Calculated properties

At the GGA-PBEsol level, the point defect P<sub>Te</sub> (site 2 of 4) in Sb<sub>6</sub>S<sub>2</sub>Te<sub>7</sub> (space group C2/m, #12) (site fraction 1/21) (remark: doubtful) shows a substitutional energy of 0.82 eV.
According to GGA-PBEsol, ordered PbS<sub>0.25</sub>Se<sub>0.5</sub>Te<sub>0.25</sub> (space group P2/m, #10) has a calculated energy of the lowest unoccupied state relative to the highest occupied state of 0.000 eV.
At the r²SCAN+rVV10 level, the point defect V<sub>Zn</sub><sup>0</sup> in ZnCr<sub>2</sub>Te<sub>4</sub> (space group Fd-3m, #227) (28-site supercell, all Δμ = 0 relative to the elemental phases) shows a formation enthalpy of 1.27 eV.
According to LDA (VWN), PtIn<sub>2</sub> (space group Fm-3m, #225) has a density of states N(E) averaged over approximately E<sub>F</sub> ± 0.4 eV of 0.392 states/eV per atom.
According to HSE, the (100) surface of Nb<sub>6</sub>PtGa (space group I4/mmm, #139) (t<sub>film</sub> = 9.5 Å) (remark: doubtful: it includes the strain energy of another functional's geometry) has a surface energy of 2.19 J/m2.
At the EV93 level, a nanosheet of SbSeCl (space group P2<sub>1</sub>/m, #11) (3-layer stack) shows an ionization potential (IP) of 5.65 eV.
At the AM05 level, the (100) surface of FeCo<sub>4</sub>Ni<sub>8</sub> (space group C2/m, #12) (t<sub>film</sub> = 11.7 Å) shows a work function Φ of 3.95 eV.
According to PBEsol+D3(BJ), the point defect Sb<sub>Zn</sub> (next to 2 Br and 2 Cl) in ordered ZnCl<sub>1.5</sub>Br<sub>0.5</sub> (space group Pmm2, #25) (site fraction 1/8) has a total spin moment m<sub>s</sub> of the cell of 1 Bohr magnetons and a maximum local spin moment of 0.352 Bohr magnetons.